* a-InGaZnO (In:Ga:Zn = 3:2:1), In atom (with a share of the trapped electrons; neighbours O at 2.10, 2.20, 2.27, 2.40 and 2.53 Å; nearest metal In at 3.00 Å; 1.9 Å from the defect) at an O vacancy (charge 0; the missing O was bonded to 3 In and 1 Ga; nearest metals In at 1.9 Å, In at 2.1 Å, In at 2.4 Å, Ga at 2.4 Å and Ga at 3.7 Å): LAK ΔSCF on r²SCAN geometries (remark: not checked against measurements; a learned potential made the glass; it may ionize in a larger cell) E$_B$(In 3d) − ⟨E$_B$(In 3d, defect-free film)⟩ -0.77 eV
* a-InGaZnO (In:Ga:Zn = 1:1:4), O atom (bonded to 1 In and 3 Zn; to 1 In and 2 Zn without the defect; 2.68 Å from the defect) at interstitial H (charge -1; as H on metal; nearest metals Zn at 1.9 Å, In at 1.9 Å, Zn at 2.2 Å, Zn at 2.5 Å and Zn at 3.2 Å): HSE06 on r²SCAN geometries (remark: such values missed their lab check; a learned potential made the glass; usually not the lowest form at this charge; includes a lasting rearrangement of the glass) ¹⁷O QCC (C_Q) -2.58 MHz
* [WO$_2$(H$_2$SiO$_4$)(H$_3$SiO$_4$)(OH)(H$_2$O)]²⁻(aq), distorted octahedral, singlet, ligand bound by 2 O, protonated at O ×5; ligand, in any protonation state: silicate: B3LYP-D4/C-PCM with no outer waters highest harmonic vibrational frequency 3820 cm^-1
* amorphous In-Ga-Zn oxide (In:Ga:Zn = 3:1:2), O atom (neighbours Zn at 2.04 Å (which has 5 O), In at 2.10 Å (5 O), In at 2.18 Å (5 O), In at 2.28 Å (5 O); 2.36 Å from the defect) at an O vacancy (charge +2; the missing O was bonded to 4 In; nearest metals In at 2.3 Å, In at 2.4 Å, In at 2.5 Å, In at 2.6 Å and Ga at 3.5 Å): HSE06 ΔSCF on r²SCAN geometries (remark: not checked against measurements; a learned potential made the glass; without the cell's charged background, about 0.2 eV higher per unit of positive charge) E$_B$(O 1s) − ⟨E$_B$(O 1s, defect-free film)⟩ 0.55 eV